HSE predicts that RuCuAl4 (#166) (remark: doubtful: it includes the strain energy of another functional's geometry) has an E_form of -0.3 eV atom⁻¹.